Relaxed structures from a DFT study of these cases:
- an O vacancy with added NH near the interface of amorphous HfO2 on amorphous InGaZn4O7
- an O vacancy near the interface of amorphous HfO2 on amorphous InGaZn4O7

They can include metastable forms and reference structures, such as a clean host or a free molecule. Learned potentials proposed many of the starting structures, and made any amorphous part.

A periodic cell (Ga11HHf40In11NO156Zn44, charge +6), relaxed in r2SCAN:
264
Lattice="11 0 0 0 11 0 0 0 26.5684" pbc="T T T"
O 4.383 8.678 0.219
O 10.916 7.215 0.597
O 2.955 6.542 0.69
In 1.508 2.588 0.875
O 9.733 9.598 0.862
O 6.738 9.072 1.018
Zn 7.308 7.22 1.142
Zn 0.226 10.833 1.083
O 6.2 5.621 1.284
O 5.198 0.122 1.546
Zn 5.891 1.94 1.543
O 1.348 4.535 1.533
Zn 2.865 8.409 1.525
In 8.003 10.599 1.596
O 1.861 9.994 1.667
O 10.888 1.64 1.985
Zn 4.422 5.982 1.96
Zn 3.354 0.115 2.171
O 7.804 1.544 2.222
Zn 10.129 8 2.2
O 2.65 1.901 2.485
Zn 5.553 9.252 2.638
Ga 9.319 2.412 2.728
O 5.411 3.407 2.672
O 8.902 4.175 2.7
Zn 6.962 4.507 2.698
O 8.403 7.294 2.821
O 4.338 7.799 2.847
Zn 1.475 5.185 3.311
Zn 0.986 1.844 3.716
O 3.454 5.45 3.653
O 0.092 6.483 3.658
O 7.109 10.052 3.66
In 3.708 3.248 3.769
O 10.291 9.169 3.902
O 4.095 10.454 3.957
In 9.081 5.723 4.145
O 9.963 1.841 4.449
Zn 8.226 8.683 4.431
Zn 5.811 0.267 4.496
O 1.707 3.516 4.485
Ga 3.782 7.098 4.503
O 2.237 8.25 4.602
O 7.088 4.966 4.702
Ga 0.421 7.932 4.729
Zn 10.16 10.93 4.672
O 5.016 2.014 4.973
O 1.321 0.275 5.054
Ga 2.761 9.997 5.064
Zn 6.293 3.399 5.277
O 8.36 7.222 5.709
O 5.076 7.375 5.764
O 10.037 4.872 5.884
Zn 9.599 2.966 6.049
Zn 1.02 4.566 6.016
O 9.002 10.373 6.142
Zn 6.618 6.277 6.152
O 2.358 5.858 6.532
O 0.117 7.842 6.539
O 6.003 10.957 6.519
Ga 1.267 1.23 6.663
O 7.854 2.295 6.719
Zn 5.374 9.069 6.695
O 3.306 9.454 6.767
Zn 4.722 1.679 6.869
O 5.208 3.911 6.946
Ga 7.754 0.405 6.97
O 0.419 2.803 6.97
In 9.47 6.443 7.329
Zn 1.985 7.561 7.297
Zn 10.199 9.416 7.318
O 2.946 1.127 7.413
Zn 3.741 5.002 7.544
O 0.468 10.905 7.761
O 7.399 5.519 7.977
In 6.841 3.435 8.223
O 6.388 8.432 8.256
Ga 2.696 10.337 8.327
O 10.565 5.333 8.727
O 7.856 0.064 8.81
O 5.274 1.947 8.834
Zn 0.604 3.692 8.767
O 9.599 8.188 8.801
O 1.95 8.646 8.888
O 4.286 6.308 9.02
O 2.563 3.943 9.076
Zn 5.883 0.136 9.3
Zn 3.281 2.153 9.318
Zn 4.661 8.207 9.278
Ga 0.268 0.644 9.472
O 4.255 10.088 9.465
In 7.842 9.019 9.646
O 2.088 0.546 9.781
O 10.652 2.297 9.79
In 6.38 6.03 9.795
O 7.597 3.082 10.161
In 0.363 8.711 10.204
Zn 8.332 1.275 10.421
Ga 10.067 5.791 10.393
O 10.229 10.485 10.427
In 3.343 5.258 10.597
O 5.932 7.836 10.798
Zn 5.71 2.423 10.933
O 5.319 4.453 10.932
O 8.258 6.09 10.882
O 6.575 0.561 11.113
O 0.166 6.981 11.248
In 3.386 10.709 11.34
O 3.848 1.777 11.418
Zn 8.275 4.16 11.614
O 10.282 4.398 11.645
Zn 10.803 2.528 11.708
O 8.203 9.176 11.726
O 1.609 9.651 11.769
O 2.114 4.541 12.149
O 3.626 6.836 12.207
O 9.171 1.507 12.344
Zn 9.562 10.518 12.28
Zn 2.452 2.643 12.371
H 5.069 4.206 12.47
Zn 8.311 7.37 12.473
Ga 5.14 7.871 12.497
Zn 6.7 10.337 12.605
Zn 2.177 8.1 12.7
O 4.755 9.729 12.673
Zn 0.332 5.611 12.834
O 0.892 1.593 13.046
O 6.564 7.144 13.449
O 5.997 1.716 13.459
O 8.022 4.013 13.524
O 4.916 4.212 13.479
Zn 3.144 5.381 13.592
Zn 1.058 10.637 13.73
O 9.544 6.561 13.767
Zn 6.501 5.207 13.919
Ga 9.021 2.455 13.963
O 1.276 6.934 13.959
O 10.172 9.909 14.021
N 7.004 1.745 14.242
O 2.405 9.357 14.318
O 2.738 2.793 14.355
O 10.5 3.731 14.502
Zn 10.643 8.029 14.463
O 7.126 9.889 14.479
Zn 4.221 10 14.714
Hf 4.567 2.559 14.91
O 4.543 8.03 14.921
Hf 0.923 2.384 15.123
Hf 9.226 5.206 15.305
O 6.731 2.081 15.4
O 2.969 5.66 15.425
O 9.521 1.458 15.477
Hf 6.574 7.88 15.539
O 1.177 0.499 15.598
O 7.264 5.855 15.581
Hf 8.792 10.335 15.606
Hf 2.552 7.684 15.654
O 4.57 0.684 15.761
O 8.601 8.29 16.001
O 0.657 8.246 16.229
O 4.893 3.883 16.262
O 8.282 3.796 16.397
O 1.714 3.339 16.761
O 5.851 9.306 16.889
O 9.915 5.982 16.962
O 7.628 0.388 17.117
O 5.692 6.803 17.128
O 2.977 9.258 17.073
O 10.08 9.995 17.136
Hf 3.223 4.819 17.209
Hf 1.3 10.463 17.306
Hf 6.632 4.887 17.448
Hf 5.645 0.232 17.454
Hf 8.834 2.167 17.536
Hf 10.206 7.883 17.57
O 3.01 6.774 17.686
O 10.671 1.038 18.145
Hf 4.557 8.157 18.096
O 2.267 0.935 18.233
O 10.243 3.54 18.278
O 7.231 3.11 18.444
Hf 1.027 2.466 18.607
O 4.818 4.657 18.564
O 7.743 5.959 18.766
O 8.727 8.621 18.802
O 4.799 10.092 18.931
O 0.508 9.29 18.953
O 5.299 1.633 19.129
O 2.256 4.248 19.175
O 0.116 6.621 19.16
Hf 9.529 5.168 19.287
Hf 9.639 10.428 19.375
O 8.543 1.089 19.546
O 5.56 7.602 19.827
Hf 4.175 3.663 20.169
Hf 7.632 7.808 20.293
Hf 7.124 2.249 20.366
Hf 1.557 5.814 20.389
Hf 4.38 0.271 20.459
O 8.641 3.709 20.486
O 0.529 2.301 20.57
O 2.668 7.625 20.623
O 2.425 10.744 20.665
Hf 1.319 9.143 20.802
O 3.351 2.034 21.038
O 10.812 4.85 20.963
O 8.557 9.556 21.042
O 8.854 6.507 21.062
O 10.843 10.636 21.103
O 5.877 3.687 21.158
O 3.477 5.164 21.337
O 6.162 0.673 21.399
Hf 4.662 7.521 21.685
Hf 9.99 3.018 21.787
O 4.579 9.63 21.808
Hf 1.596 1.18 21.889
O 0.008 8.052 22.07
O 6.664 8.265 22.18
O 1.336 5.979 22.477
O 7.897 2.57 22.564
O 5.827 6.048 22.591
Hf 10.01 6.171 22.717
Hf 9.773 9.848 22.756
Hf 6.252 10.245 22.846
O 1.644 3.252 22.919
O 1.74 9.675 22.933
O 10.783 1.395 22.968
Hf 6.533 4.208 23.049
Hf 2.861 4.705 23.283
O 10.251 4.155 23.381
O 3.57 7.354 23.394
O 8.164 10.852 23.454
O 8.172 5.531 23.621
Hf 1.531 7.73 23.602
O 8.932 8.109 23.62
O 2.467 1.051 23.742
O 4.596 3.607 23.674
Hf 7.035 7.235 24.077
O 5.667 0.72 24.231
Hf 0.458 2.571 24.613
O 10.936 6.794 24.611
O 5.904 8.971 24.558
O 10.775 9.714 24.624
Hf 7.771 1.49 24.664
Hf 4.06 1.99 24.941
O 2.398 5.812 24.916
Hf 1.857 10.515 24.925
O 7.151 3.525 24.969
Zn 9.075 4.192 25.078
O 9.513 2.135 25.182
O 5.586 6.147 25.212
O 2.175 8.537 25.348
O 2.362 3.058 25.541
Hf 3.929 7.25 25.524
Hf 9.845 8.223 25.699
O 3.628 0.124 25.816
O 10.93 4.169 25.878
O 8.108 7.285 25.901
O 0.849 0.943 26.02
O 7.321 0.351 26.242
Hf 5.509 10.251 26.207
Zn 5.91 4.464 26.275
O 5.074 2.7 26.468
Hf 1.072 5.728 26.515

A periodic cell (Ga11HHf40In11NO156Zn44, charge +4), relaxed in r2SCAN:
264
Lattice="11 0 0 0 11 0 0 0 26.5684" pbc="T T T"
O 4.388 8.684 0.12
O 2.929 6.563 0.643
O 10.911 7.2 0.571
In 1.531 2.578 0.805
O 6.757 9.042 0.924
O 9.712 9.58 0.86
Zn 0.191 10.838 1.008
Zn 7.293 7.18 1.105
O 6.15 5.591 1.287
Zn 2.841 8.44 1.411
O 5.202 0.074 1.512
Zn 5.905 1.898 1.47
O 1.379 4.526 1.472
O 1.838 10.012 1.611
In 7.981 10.584 1.565
O 10.896 1.641 1.946
Zn 4.379 6.019 1.902
Zn 3.355 0.108 2.099
Zn 10.107 7.989 2.168
O 7.803 1.511 2.261
O 2.652 1.897 2.439
Zn 5.539 9.248 2.52
Zn 6.977 4.472 2.643
Ga 9.328 2.394 2.695
O 8.925 4.161 2.652
O 5.486 3.281 2.755
O 8.388 7.259 2.789
O 4.296 7.827 2.782
Zn 1.454 5.166 3.253
O 3.445 5.447 3.602
O 0.083 6.46 3.646
O 7.085 10.004 3.612
Zn 0.986 1.815 3.668
In 3.69 3.239 3.721
O 10.26 9.142 3.894
O 4.064 10.475 3.918
In 9.07 5.697 4.129
Zn 5.797 0.266 4.405
O 9.968 1.818 4.424
O 1.688 3.507 4.442
Ga 3.768 7.112 4.438
Zn 8.167 8.615 4.398
O 7.112 4.908 4.641
O 2.217 8.245 4.59
Ga 0.402 7.915 4.71
Zn 10.118 10.903 4.655
O 1.306 0.268 5.031
O 4.935 1.999 5.024
Ga 2.748 9.993 5.033
Zn 6.223 3.376 5.17
O 8.309 7.169 5.687
O 5.073 7.353 5.686
O 10.021 4.852 5.878
Zn 9.589 2.945 6.014
Zn 0.999 4.539 5.984
Zn 6.539 6.134 6.143
O 8.998 10.361 6.158
O 6.033 10.915 6.424
O 2.317 5.832 6.528
O 0.082 7.82 6.52
Ga 1.237 1.22 6.637
Zn 5.394 9.036 6.597
O 7.867 2.255 6.702
O 3.336 9.495 6.732
Zn 4.718 1.418 6.837
O 5.359 4.252 6.839
Ga 7.747 0.38 6.986
O 0.406 2.797 6.963
In 9.436 6.431 7.329
Zn 1.898 7.487 7.338
Zn 10.194 9.395 7.326
O 2.908 1.13 7.416
Zn 3.747 5.032 7.517
O 0.431 10.911 7.736
O 7.485 5.521 8.004
In 6.846 3.445 8.127
O 6.421 8.472 8.155
Ga 2.681 10.317 8.299
O 5.271 1.988 8.693
O 10.592 5.385 8.747
O 7.797 0.089 8.844
Zn 0.564 3.708 8.765
O 9.598 8.185 8.809
O 1.909 8.649 8.856
O 2.545 3.96 9.049
O 4.28 6.325 9.001
Zn 4.723 8.211 9.159
Zn 3.244 2.159 9.274
Zn 5.851 0.198 9.37
Ga 0.238 0.647 9.449
O 4.26 10.087 9.416
In 7.824 9.004 9.625
O 2.056 0.509 9.754
O 10.626 2.297 9.791
In 6.428 5.954 9.784
O 7.582 3.162 10.107
In 0.372 8.722 10.252
Zn 8.29 1.351 10.434
Ga 10.122 5.847 10.438
O 10.22 10.479 10.408
In 3.301 5.291 10.569
O 6.016 7.799 10.663
Zn 5.684 2.512 10.876
O 5.282 4.475 10.882
O 8.296 6.123 10.918
O 6.513 0.716 11.168
O 3.842 1.78 11.289
O 0.282 6.977 11.277
In 3.356 10.704 11.304
Zn 8.356 4.175 11.585
O 10.35 4.415 11.626
Zn 10.791 2.535 11.728
O 8.113 9.228 11.698
O 1.591 9.67 11.819
O 2.212 4.52 12.196
O 3.639 6.843 12.182
Zn 9.452 10.566 12.212
O 9.131 1.558 12.348
Ga 5.172 7.885 12.3
Zn 2.566 2.624 12.416
H 5.152 4.176 12.411
Zn 8.2 7.446 12.515
O 4.705 9.652 12.496
Zn 6.494 10.498 12.714
Zn 2.247 8.137 12.754
O 0.932 1.674 13.026
Zn 0.439 5.473 12.965
O 5.033 4.095 13.416
O 6.374 7.074 13.441
O 8.128 4.064 13.498
Zn 3.336 5.343 13.572
Zn 1.068 10.7 13.741
O 9.445 6.682 13.801
O 10.147 9.937 13.933
O 6.277 1.231 14.027
Ga 8.79 2.423 14.036
Zn 6.543 5.153 13.956
O 1.286 6.979 13.987
O 7.064 9.529 14.341
O 2.975 2.554 14.364
Zn 10.675 8.057 14.4
O 2.401 9.383 14.375
O 10.899 4.212 14.522
N 7.521 1.136 14.642
Hf 4.808 2.429 14.936
Hf 0.967 2.514 15.064
Hf 9.302 5.279 15.298
O 9.924 1.882 15.442
O 3.067 5.678 15.375
Zn 3.823 10.171 15.444
Hf 8.692 10.247 15.359
Hf 6.518 7.88 15.52
O 4.439 8.212 15.457
O 1.227 0.569 15.573
O 7.277 5.912 15.565
Hf 2.44 7.651 15.712
O 8.53 8.304 16.041
O 4.616 0.809 16.144
O 7.456 0.958 16.113
O 8.223 3.78 16.192
O 5.059 3.884 16.186
O 0.549 8.299 16.245
O 1.786 3.376 16.739
O 9.918 10.163 16.942
O 9.813 6.066 17.037
O 6.109 9.4 17.02
O 2.817 9.352 17.14
Hf 3.297 4.806 17.166
O 5.699 6.777 17.176
Hf 1.094 10.553 17.283
Hf 8.872 2.24 17.383
Hf 6.646 4.931 17.419
Hf 10.027 8.039 17.553
Hf 5.878 0.306 17.686
O 2.987 6.771 17.655
Hf 4.566 8.242 17.971
O 2.069 0.97 18.247
O 10.204 3.619 18.223
O 10.48 1.109 18.265
O 7.355 3.188 18.413
O 4.843 4.598 18.529
O 7.743 0.644 18.562
Hf 0.972 2.549 18.612
O 7.717 6.052 18.797
O 8.645 8.782 18.885
O 0.254 9.388 18.875
O 4.748 10.155 18.904
O 2.281 4.222 19.126
O 5.216 1.73 19.19
O 0.133 6.71 19.213
Hf 9.516 5.256 19.297
Hf 9.414 10.666 19.507
O 5.488 7.663 19.765
Hf 4.202 3.519 20.116
Hf 7.197 2.216 20.304
Hf 7.575 7.799 20.262
Hf 1.588 5.773 20.365
Hf 4.354 0.214 20.527
O 0.597 2.27 20.575
O 8.564 3.866 20.554
Hf 1.153 9.049 20.64
O 2.401 10.582 20.618
O 8.981 1.318 20.657
O 2.616 7.601 20.67
O 10.831 4.804 20.91
O 8.905 6.577 21.019
O 3.324 1.937 21.069
O 5.884 3.602 21.128
O 10.832 10.571 21.102
O 8.334 9.671 21.205
O 6.207 0.649 21.326
O 3.44 5.046 21.31
Hf 9.921 2.88 21.662
Hf 4.637 7.529 21.656
O 4.665 9.627 21.824
Hf 1.572 1.028 21.876
O 10.952 8.034 22.064
O 6.652 8.149 22.13
O 1.325 5.945 22.454
O 5.74 6.021 22.57
Hf 10.044 6.058 22.631
O 7.814 2.614 22.67
Hf 6.543 10.177 22.668
Hf 9.86 9.944 22.847
O 1.624 3.177 22.91
O 1.582 9.724 22.915
O 10.807 1.26 23.012
Hf 6.518 4.202 23.01
Hf 2.835 4.62 23.246
O 10.216 4.052 23.326
O 3.55 7.438 23.369
O 8.184 5.559 23.514
Hf 1.505 7.739 23.526
O 8.257 10.949 23.543
O 2.573 0.966 23.674
O 4.594 3.579 23.652
O 8.863 8.259 23.708
Hf 7.045 7.216 24.073
O 5.701 0.71 24.197
O 10.908 6.792 24.546
O 6.037 9.013 24.477
Hf 0.402 2.584 24.563
Hf 7.721 1.565 24.658
O 10.765 9.745 24.714
Hf 4.082 1.941 24.87
O 2.395 5.797 24.861
Hf 1.855 10.517 24.903
O 7.136 3.624 24.994
Zn 9.058 4.224 25.032
O 9.482 2.161 25.207
O 5.568 6.177 25.206
O 2.131 8.529 25.301
O 2.349 3.034 25.46
Hf 3.893 7.242 25.458
Hf 9.812 8.197 25.667
O 3.634 0.114 25.812
O 10.913 4.197 25.836
O 8.127 7.143 25.895
O 0.852 0.953 25.989
Hf 5.539 10.254 26.079
Zn 5.861 4.47 26.248
O 7.271 0.428 26.281
O 5.038 2.695 26.453
Hf 1.061 5.729 26.454

A periodic cell (Ga11HHf40In11NO156Zn44, charge +5, net moment 1 μB), relaxed in r2SCAN:
264
Lattice="11 0 0 0 11 0 0 0 26.5684" pbc="T T T"
O 4.382 8.675 0.135
O 10.904 7.199 0.571
O 2.925 6.556 0.652
In 1.545 2.567 0.809
O 6.751 9.04 0.939
O 9.714 9.581 0.854
Zn 0.201 10.832 1.019
Zn 7.289 7.179 1.112
O 6.151 5.587 1.285
Zn 2.842 8.43 1.436
O 5.2 0.072 1.521
Zn 5.903 1.896 1.484
O 1.374 4.512 1.478
O 1.839 10.003 1.632
In 7.982 10.58 1.567
O 10.905 1.635 1.944
Zn 4.382 6.01 1.908
Zn 3.357 0.098 2.121
O 7.809 1.51 2.249
Zn 10.111 7.989 2.17
O 2.66 1.89 2.445
Zn 5.541 9.243 2.543
O 8.931 4.156 2.642
Zn 6.984 4.47 2.641
Ga 9.335 2.39 2.687
O 5.492 3.281 2.763
O 8.393 7.253 2.786
O 4.303 7.815 2.792
Zn 1.462 5.155 3.26
O 3.45 5.435 3.605
O 0.091 6.456 3.639
O 7.096 10.004 3.621
Zn 0.991 1.81 3.672
In 3.698 3.229 3.733
O 10.264 9.137 3.893
O 4.079 10.461 3.933
In 9.083 5.687 4.12
Zn 5.811 0.257 4.424
O 9.974 1.813 4.417
O 1.697 3.497 4.449
Ga 3.774 7.095 4.447
Zn 8.175 8.604 4.388
O 7.125 4.903 4.641
O 2.226 8.234 4.595
Ga 0.409 7.91 4.706
Zn 10.123 10.899 4.651
O 1.317 0.257 5.035
O 4.954 1.987 5.03
Ga 2.757 9.98 5.041
Zn 6.233 3.373 5.164
O 8.326 7.166 5.681
O 5.082 7.34 5.694
O 10.038 4.842 5.869
Zn 9.602 2.935 6.011
Zn 1.015 4.538 5.988
Zn 6.558 6.132 6.139
O 9.025 10.37 6.173
O 6.043 10.897 6.448
O 2.337 5.837 6.518
O 0.106 7.818 6.52
Ga 1.257 1.209 6.638
Zn 5.408 9.017 6.61
O 7.881 2.247 6.71
O 3.329 9.458 6.745
Zn 4.739 1.421 6.847
O 5.362 4.231 6.843
Ga 7.761 0.376 6.993
O 0.419 2.782 6.964
In 9.458 6.423 7.31
Zn 1.957 7.529 7.294
Zn 10.219 9.391 7.32
O 2.928 1.111 7.416
Zn 3.756 5.031 7.509
O 0.481 10.886 7.755
O 7.496 5.517 7.996
In 6.857 3.444 8.124
O 6.42 8.42 8.173
Ga 2.694 10.318 8.31
O 5.278 1.986 8.714
O 10.597 5.361 8.727
Zn 0.578 3.69 8.758
O 9.618 8.176 8.807
O 7.81 0.073 8.854
O 1.956 8.633 8.874
O 4.284 6.319 9.007
O 2.553 3.947 9.057
Zn 4.706 8.214 9.18
Zn 3.269 2.155 9.278
Zn 5.874 0.207 9.384
O 4.283 10.097 9.429
Ga 0.271 0.64 9.458
In 7.837 8.989 9.609
O 2.088 0.526 9.776
O 10.621 2.28 9.788
In 6.412 5.979 9.755
O 7.584 3.147 10.1
In 0.387 8.704 10.222
Zn 8.322 1.357 10.431
Ga 10.101 5.831 10.398
O 10.25 10.47 10.411
In 3.314 5.274 10.571
O 6.003 7.808 10.688
Zn 5.701 2.519 10.898
O 5.3 4.485 10.911
O 8.286 6.13 10.888
O 6.55 0.718 11.19
O 3.866 1.784 11.343
O 0.245 6.968 11.265
In 3.395 10.703 11.319
Zn 8.304 4.185 11.576
O 10.309 4.403 11.609
Zn 10.796 2.53 11.718
O 8.145 9.223 11.694
O 1.625 9.648 11.794
O 2.156 4.525 12.172
O 3.645 6.832 12.199
Zn 9.499 10.568 12.208
Ga 5.166 7.887 12.328
O 9.153 1.552 12.386
Zn 2.522 2.629 12.385
H 5.108 4.192 12.451
Zn 8.241 7.421 12.478
O 4.759 9.676 12.539
Zn 6.606 10.409 12.629
Zn 2.213 8.093 12.724
Zn 0.353 5.516 12.896
O 0.928 1.621 13.018
O 4.968 4.148 13.457
O 8.024 4.059 13.467
O 6.438 7.151 13.456
Zn 3.235 5.347 13.579
Zn 1.115 10.662 13.685
O 9.492 6.626 13.762
Zn 6.506 5.206 13.938
O 10.212 9.905 13.918
O 6.245 1.471 14.033
Ga 8.963 2.541 14.032
O 1.278 6.921 13.977
O 2.417 9.342 14.342
O 2.863 2.651 14.361
Zn 10.676 8.019 14.438
O 7.176 9.706 14.374
O 10.608 3.917 14.451
N 7.379 1.411 14.659
Hf 4.674 2.515 14.966
Hf 0.927 2.413 15.087
Hf 9.239 5.282 15.303
O 3.027 5.665 15.398
O 4.492 8.198 15.362
Zn 3.885 10.141 15.355
Hf 8.861 10.31 15.381
O 9.835 1.62 15.459
Hf 6.575 7.957 15.518
O 1.253 0.508 15.568
O 7.272 5.923 15.569
Hf 2.483 7.654 15.69
O 7.352 1.005 15.994
O 8.62 8.339 15.986
O 4.574 0.825 16.083
O 8.225 3.736 16.158
O 4.987 3.913 16.24
O 0.594 8.263 16.25
O 1.706 3.377 16.722
O 9.809 6.052 17.017
O 6.092 9.447 16.988
O 9.99 10.132 16.992
O 2.877 9.359 17.098
Hf 3.243 4.827 17.201
O 5.765 6.854 17.172
Hf 1.169 10.53 17.314
Hf 8.854 2.241 17.406
Hf 6.617 4.964 17.444
O 3.028 6.804 17.648
Hf 10.096 8.005 17.587
Hf 5.833 0.345 17.663
Hf 4.594 8.258 17.99
O 2.093 0.994 18.245
O 10.169 3.612 18.229
O 10.481 1.113 18.266
O 7.325 3.197 18.404
O 7.741 0.627 18.464
O 4.821 4.669 18.549
Hf 0.948 2.547 18.62
O 7.703 6.043 18.801
O 8.674 8.758 18.868
O 0.322 9.368 18.892
O 4.747 10.183 18.898
O 2.254 4.24 19.118
O 5.207 1.754 19.179
O 0.116 6.686 19.19
Hf 9.491 5.249 19.317
Hf 9.42 10.655 19.493
O 5.493 7.689 19.774
Hf 4.19 3.55 20.127
Hf 7.171 2.231 20.31
Hf 7.58 7.829 20.279
Hf 1.564 5.777 20.392
Hf 4.344 0.238 20.526
O 8.957 1.327 20.604
O 0.575 2.286 20.577
O 8.54 3.871 20.557
O 2.394 10.625 20.623
O 2.608 7.597 20.67
Hf 1.178 9.073 20.694
O 10.806 4.811 20.924
O 8.888 6.583 21.026
O 3.319 1.968 21.065
O 5.871 3.619 21.131
O 10.811 10.575 21.098
O 8.329 9.674 21.172
O 6.193 0.662 21.322
O 3.412 5.042 21.322
Hf 9.891 2.878 21.674
Hf 4.63 7.54 21.669
O 4.642 9.643 21.819
Hf 1.564 1.066 21.886
O 10.95 8.024 22.067
O 6.639 8.175 22.143
O 1.311 5.935 22.471
O 5.739 6.029 22.558
O 7.801 2.614 22.658
Hf 10.023 6.064 22.652
Hf 6.497 10.199 22.693
Hf 9.84 9.937 22.843
O 1.606 3.167 22.913
O 1.592 9.708 22.902
O 10.79 1.266 23.009
Hf 6.509 4.211 23.02
O 10.195 4.051 23.331
Hf 2.817 4.611 23.268
O 3.541 7.431 23.372
O 8.167 5.56 23.526
Hf 1.492 7.728 23.545
O 8.241 10.948 23.529
O 2.579 0.961 23.666
O 4.585 3.583 23.655
O 8.858 8.251 23.698
Hf 7.033 7.225 24.078
O 5.692 0.71 24.184
O 6.014 9.015 24.487
Hf 0.384 2.581 24.576
O 10.892 6.787 24.553
Hf 7.712 1.558 24.666
O 10.767 9.736 24.695
Hf 4.079 1.94 24.876
O 2.378 5.801 24.87
Hf 1.856 10.515 24.896
O 7.13 3.616 24.993
Zn 9.047 4.222 25.046
O 9.472 2.151 25.214
O 5.559 6.168 25.198
O 2.131 8.531 25.306
O 2.345 3.038 25.452
Hf 3.886 7.238 25.469
Hf 9.806 8.201 25.673
O 3.629 0.113 25.813
O 10.902 4.194 25.838
O 8.115 7.159 25.895
O 0.853 0.948 25.984
Hf 5.526 10.246 26.104
O 7.267 0.413 26.274
Zn 5.858 4.465 26.253
O 5.039 2.686 26.456
Hf 1.053 5.722 26.471
